DFT results

Formula  Symmetry  Theory  Remark  Result
ordered Sn₀.₁₂₅Ge₀.₈₇₅  P4̄3m  r2SCAN meta-GGA  -  Sn 5s partial density of states at the Fermi level per eV per Sn atom 0.00; Sn 5p partial density of states at the Fermi level per eV per Sn atom 0.007; Ge 4s partial density of states at the Fermi level per eV per Ge atom 0.00; Ge 4p partial density of states at the Fermi level per eV per Ge atom 0.005
Cr₂CuNi₉  P4/mmm  r2SCAN meta-GGA  -  DOS at the Fermi level 0.99 per eV per atom
BCl₂Zr₂  R3̄m  r²SCAN+rVV10  -  magnitude of CQ(B) 0.040 MHz; highest nuclear quadrupole resonance frequency of boron 0.020 MHz; electric field gradient Vzz at Cl 0.70 ×10²¹ V/m²; asymmetry parameter η of the Cl EFG tensor 0.00; magnitude of CQ(Cl) 1.38 MHz; highest nuclear quadrupole resonance frequency of chlorine 0.688 MHz
LiCu2MnCl6  C2/c  r²SCAN+U  -  net magnetization 0.40 Bohr magnetons per atom
Zr6RhPt  I4/mmm  r2SCAN meta-GGA  -  ε2^inter(0.5 eV) 86; ε2^inter(0.75 eV) 71; ε2^inter(1 eV) 42; ε2^inter(1.25 eV) 38; ε2^inter(1.5 eV) 39; ε2^inter(2 eV) 24
Fe₃Pt  R3̄m  r2SCAN meta-GGA  -  L* 80; a* value 0.00; CIELAB b* 4; C* (CIELAB color) 4
C₁₅H₁₉NO₅  P1̄  r²SCAN+rVV10  -  calculated lowest direct bandgap 2.47 eV
Ni₅SZn  P4/mmm  r2SCAN meta-GGA  -  atomic volume 11.2 Å3/atom
Dy₆Ni₂Sn  Immm  r2SCAN meta-GGA  -  ε2^inter(3 eV) 12; ε2^inter(5 eV) 6.0
TiPd5Al4  P4/mmm  r2SCAN meta-GGA  -  Bader partial charge averaged over Ti sites 1.32 e; Bader partial charge averaged over Pd sites -1.73 e; Bader partial charge averaged over Al sites 1.83 e
SrPt6P2  Pa-3  r2SCAN meta-GGA  metallic, and in good metals electrons carry most of the heat  Pugh ratio (K/G) 3.48; longitudinal wave speed cL 4.23 km/s; transverse wave speed cT 1.93 km/s; average speed of sound 2.17 km/s; Debye temp. 251 K; glass limit of κ_lat 0.68 W/m-K
VMn2Zn  P4/mmm  r2SCAN meta-GGA  -  average imaginary part of the interband relative permittivity (800–2500 nm) 14